Simulation summary

alpha-gallium nitride, B dopant on a Ga site neighboring a Be dopant on a Ga site, charge 0, Cs symmetry, local vibrational mode: the 7th highest of 11, in a phonon gap | r2SCAN meta-GGA | share of the mode's kinetic energy (on an N 1.60 Å from the defect's B) 0.06 | share of the mode's kinetic energy (on an N 1.67 Å from the defect's B) 0.03 | share of the mode's kinetic energy (on an N 1.69 Å from the defect's Be) 0.02
interstitial hydrogen beneath the stepped Ru(10-15) surface, 1.0 H/nm², most stable site at a depth of 2.15–4.3 Å | rev-vdW-DF2 | absorption energy (H taken from gaseous ½ H2, negative if exothermic) 0.36 eV
adsorbate-free Cu (100) facet, Hf atom (bonded to 3 N and 5 C) of intact adsorbed HfCp(NMe2)3, adsorbed at a surface density of 0.99 × 10¹⁴ per cm² | r2SCAN ΔSCF on r2SCAN+rVV10 geometries (remark: its lab check passed, but had no case like this; its calibration, in a metal, may not carry over; less sure for a transition metal in a compound) | core-level Hf 4f7/2 binding energy (from the Fermi level, calibrated to one measured line) 16.38 eV
near-interface H interstitial in the o-HfO2(100)/a-Al2O3 stack, 6.3 Å from interface 2 on the orthorhombic HfO2 side, q = +1: bonded to 1 O, q = -1: bonded to 2 Hf | HSE06 hybrid DFT (remark: one site in one model; its depth differs with its charge; this method missed its lab check; includes rebonding) | mass-weighted displacement ΔQ between the charge states (+1/-1) 8.1 amu^½ Å
wurtzite AlN(0001) capacitor with short-circuited Al(111) electrodes, 8 cation planes thick, fcc Al strained to fit the film, abrupt single-domain model, polarized from bottom to top, with one N vacancy in the layer of cation plane 6 from the bottom, one per 58 Å², neutral cell | PBEsol on r2SCAN+rVV10 geometries (remark: not checked against measurements; an electrode reconstructed) | vacancy formation energy (relative to N2 at 0 K, uncorrected) 5.18 eV
reaction TaH3Cp2(g) + 2 SiH4(g) → TaSi2(s) + 5 C2H2(g) + 11/2 H2(g) | ωB97M(2) with measured sublimation enthalpies and rev-vdW-DF2's formation energy of the solid (remark: the same calculation in ωB97M-V missed its lab check) | reaction enthalpy at 298 K 9.31 eV
Mg diffusion along the coincidence interface of Cu(111) with two sheets of graphene, near-coincidence match of 12:13 surface cells, in-plane rotation 16.1°, misfit accommodated by straining graphene -1.5% and -1.5% | r2SCAN+rVV10 (remark: the same calculation in r2SCAN missed its lab check; an idealized interface) | activation energy including any defect formation (along [-101]) 0.98 eV | activation energy including any defect formation (along [1-21]) 0.98 eV | activation energy in the easiest direction minus the bulk's -0.93 eV | activation energy in the easiest direction minus the bulk's, plus the segregation energy -1.46 eV
perovskite (BaTiO3)_8 containing 4 Ba-site Ca and 4 Ti-site Hf, one SQS supercell relaxed to zero stress, P1 symmetry | r2SCAN+rVV10 (remark: not checked against measurements) | share of O in the valence band edge 0.97 | share of Ti in the conduction band edge 0.84 | share of Hf in the conduction band edge 0.07 | share of O in the conduction band edge 0.07
h-boron nitride, C dopant on a B site neighboring an interstitial H atom, at the measured lattice, charge +1, spin 1/2, about C3v symmetry, nucleus: B with 3 N at 1.44 to 1.47 Å, 2.37 Å from the atom with the most spin, mean of 3 alike | HSE06 hybrid DFT (remark: this charge is never the stable one) | quadrupole coupling eQVzz/h of ¹¹B 3.69 MHz | field-gradient asymmetry η 0.18 | net spin on the atom (in its Voronoi cell) 0.003 electrons
individual Hf atom on the (0001) surface of Os | r2SCAN+rVV10 | distance to the nearest Os atom (at its lowest site) 2.55 Å | height above the clean surface's outermost atom (at its lowest site) 1.98 Å | Bader charge (at its lowest site) 1.29 e | magnitude of its Hirshfeld spin moment (at its lowest site) 0.00 μB | energy in the hcp hollow less that in the fcc hollow -0.361 eV
initially bare monoclinic HfO2(-111), then modified (O replaced by 2 Br: 3.1 per nm²), recoil ejection of HfBr2 from the surface, kick along the outward normal to the group HfBr2 as a whole with ligands that it shared with its neighbours, which has 4 Hf-O and 3 Br-Hf bonds to the surface and whose Hf lies 2.50 Å below the highest atom, 1.31 nm² cell at 0 K, one trajectory after a recoil of 30.62 eV, the departing fragment being the kicked atoms with any ligands that hung on them, less any that have broken away | r2SCAN molecular dynamics | kinetic energy of the departing fragment along the normal (at 312.98 fs) 2.62 eV
hexagonal Ta2AlC (space group No. 194), vacancy-mediated La diffusion, occupying the Al lattice site, associated with a missing Al atom | PBEsol on r2SCAN geometries (remark: the same calculation in r2SCAN missed its lab check; an upper bound; diffusion in real samples may be far faster) | activation energy of diffusion with equilibrium vacancies (against bulk Al) 3.17 eV
Ge(100)-2×1 fully covered by Cl-Ge-Ge-Cl dimers, one impact of a neutral 50 eV Ar atom, incident along the normal, aimed at a point 0.1 Å from the middle of the widest gap between the top atoms, on a line that passes 0.09 Å from Ge 2.6 Å below the top and 1.91 Å from Ge 4.0 Å below the top, slab at 0 K, at maximum force on the projectile | RPBE on r2SCAN geometries (remark: not checked against measurements; one trajectory, not a mean) | potential energy (relative to the slab at rest and the projectile far away) 34.93 eV
reaction Ni(tmeda)Cl2(g) + 1/2 N2H4(g) → Ni(s) + tmeda(g) + 1/2 N2(g) + 2 HCl(g), tmeda: tetramethylethylenediamine | optB88-vdW//rev-vdW-DF2 (remark: this method missed its lab check, putting depositions too far uphill) | electronic reaction energy 0.67 eV | reaction free energy with each gas at 1 bar (200 °C) -1.16 eV | reaction free energy with each gas at 1 bar (300 °C) -1.47 eV | reaction free energy with each gas at 1 bar (400 °C) -1.78 eV
bare (111)-oriented Al, band of the symmetric C-H stretch of CH3 bonded to C (2 modes per cell) at the reacting site after the step Ru(dmbd)(CO)3 → Ru(dmbd)(CO)2* + CO* (dmbd = 2,3-dimethylbutadiene), A_cell = 1.1 nm² | r2SCAN+rVV10 (remark: not checked against measurements; the product may have lower forms) | infrared intensity (per cell, field normal to the surface) 6.8 km/mol
clean rutile-TiO2(110) slab, surface Ti atom (bonded to 4 O, and to 2 F of the adsorbate; 1.2 Å below the adsorbate-free surface's top heavy atom; Ti-O 1.78 to 2.08 Å, Ti-adsorbate F 1.98 to 2.06 Å) beside reacted MoF6 (split into F4MoO (with O from the slab, on O and Ti) and 2 × F (on Ti)), adsorbed at a surface density of 0.87 × 10¹⁴ per cm² | PBEsol ΔSCF on r2SCAN+rVV10 geometries (remark: its lab check passed, but had no case like this; its calibration, in a metal, may not carry over; other products may be lower; less sure for a transition metal in a compound) | core-level Ti 2p3/2 binding energy (from the vacuum level of the adsorbate-free surface, calibrated to one measured line) 463.26 eV
beta-gallium oxide, Os dopant on a Ga site, Ga sublattice position coordinated by 6 O atoms, mean separation 2.00 Å, total spin magnetization 3 μB (charge state +2), 2 μB (charge state +1) | r2SCAN + one-dimensional multiphonon theory with HSE06 coupling (remark: from an extrapolated curve; other routes probably dominate; depends on where the coupling is taken; such values missed their lab check badly, and real capture can be far faster) | direct multiphonon capture cross-section at 300 K (electron capture at charge +2) 8.8e-17 cm²
amorphous In-Ga-Zn oxide (In:Ga:Zn = 3:2:1), Ga atom (bonded to 5 O; 3.20 Å from the defect) at an O vacancy holding one H (charge +1; as H on metal; the missing O was bonded to 1 In, 1 Ga and 2 Zn; nearest metals Ga at 1.9 Å, Zn at 2.3 Å, In at 2.5 Å, Zn at 2.6 Å and Ga at 3.2 Å) | r2SCAN meta-GGA (remark: not checked against measurements; a learned potential made the glass; includes a lasting rearrangement of the glass; without the cell's charged background, about 0.2 eV higher per unit of positive charge; with the core hole its sign may differ) | initial-state Ga 1s binding-energy shift (relative to its element's mean in the defect-free film) 0.10 eV | initial-state Ga 1s binding-energy shift (relative to the same atom without the defect) 0.20 eV
solid CuCl (space group F-43m), etch reaction CuCl(s) + NH3(g) → CuCl(NH3)(g) | RPBE//r2SCAN+rVV10 (remark: only r2SCAN+rVV10 has a lab check's verdict) | overall reaction energy per atom removed -0.31 eV
amorphous ternary oxide containing indium and gallium in a mole ratio of 2 to 1, In atom (bonded to 6 O; to 5 O without the defect; 2.58 Å from the defect) at interstitial H (charge +1; as a hydroxyl; nearest metals In at 2.6 Å, In at 2.6 Å, In at 2.8 Å, Ga at 2.8 Å and Ga at 3.0 Å) | HSE06 on r2SCAN geometries (remark: such values missed their lab check, which had only other elements; a learned potential made the glass) | quadrupole coupling C_Q of ¹¹⁵In -308 MHz
α-In2Se3-type Al2SeTe2 monolayer ordered Te-Al-Se-Al-Te upward, in a form that is polar, but stacked as AbBaC, on the polar form's lattice | r2SCAN+rVV10 (remark: not checked against measurements) | energy relative to the polar form 14.90 meV per 5-atom cell
bare monoclinic ZrO2(-111), W atom (bonded to 6 C) of intact adsorbed W(CO)6, coverage 0.75 per nm² | r2SCAN+rVV10 | shortest bond length W-C 1.98 Å | longest bond length W-C 2.22 Å | height above the adsorbate-free surface's top heavy atom 2.8 Å
V_Ge near the SiO2/Si0.25Ge0.75(001) interface (Si0.25Ge0.75 strain-relaxed), 6.1 Å into Si0.25Ge0.75 from interface 2, local environment 3 Ge + 1 Si | HISS (remark: one site in one model; one charge is only metastable; a nearby site is lower; a lower state of another sort isn't counted; the same calculation in HSE06 missed its lab check) | transition level above valence band of Si0.25Ge0.75 (-2/-3) 1.15 eV
Si(110), with one H on each top Si atom, etch step (*Si)(*SiH)SiF2 + HF(g) + HF(g) → (*Si)SiF3 + *SiH2 + HF(g) (HF breaking the Si-Si chain bond, with a second HF as the proton's relay; once the site has reacted with 1 HF), 1.25 nm² cell | RPBE//r2SCAN+rVV10 (remark: not checked against measurements; other bonds change too) | reaction energy (from the separated reactants to the separated products) -0.12 eV | reaction energy (from the separated reactants to the adsorbed products, before desorption) -0.24 eV | desorption energy of the gaseous product 0.12 eV